DFT results

Pt1 Sb1 Se1 (No. 198) by r2SCAN meta-GGA => states at Fermi level with spin-orbit coupling 0.46 per eV per atom